First-principles data

Ti₄NbN₅ (0 0 1) [Immm, orthorhombic], t_film = 22.8 Å; PET-OMat-S (machine-learned potential); surface energy σ: 2.5 J m-2
hcp copper (0001), t_film = 22.7 Å; MEAM (force field); surface energy σ: 1.2 J m-2; vs lab value: Cu (Fm-3m): mean surface energy = 1.65 J/m² (solid-vapour)
TaNbN (112̄0) [P3m1, trigonal], t_film = 7.7 Å; PET-OMAD-S (machine-learned potential); surface energy σ: 2.8 J m-2
ordered Hf₁.₅Ti₀.₅NbN₃ (1 0 0) [C2/m, monoclinic], t_film = 20.0 Å; PET-OMAD-S (machine-learned potential); surface energy σ: 1.2 J m-2
WGeSi (0 1 0) [Cmmm, orthorhombic], t_film = 12.0 Å; DFT (PBEsol); surface energy σ: 2.1 J m-2
Co₂FeAl (1 1 0) [Fm3̄m, cubic], t_film = 4.0 Å; WC (remark: doubtful: it includes the strain energy of another functional's geometry); surface energy σ: 2.8 J m-2
ordered Cd₀.₂₅Hg₀.₂₅Zn₀.₅S (0 1 0) [Cm, monoclinic], t_film = 3.9 Å; r2SCAN meta-GGA (remark: doubtful: it includes the strain energy of another functional's geometry); surface energy σ: 0.3 J m-2
Co [Fm-3m], (110) surface, 7.3 Å film; SevenNet-0 (machine-learned potential); surface energy σ: 2.3 J m-2; vs lab value: Co (Fm-3m): mean surface energy = 1.95 J/m² (solid at melting point)
MnP-type nickel monosilicide (0 0 1), t_film = 8.3 Å; DFT (PBE) (remark: doubtful: it includes the strain energy of another functional's geometry); surface energy σ: 2.0 J m-2
In5Sb4Bi [Imm2], (100) surface, 4.7 Å film; MACE-MPA-0 (machine-learned potential); surface energy σ: 0.3 J m-2
AuCu [P-6m2], (11-20) surface, 7.1 Å film; PBEsol+D3(BJ) (remark: doubtful: it includes the strain energy of another functional's geometry); surface energy σ: 2.3 J m-2
ordered SnS₀.₂Se₀.₈ (112̄0) [R3̄m, rhombohedral], t_film = 8.4 Å; DFT-LDA (remark: doubtful: it includes the strain energy of another functional's geometry); surface energy σ: 0.4 J m-2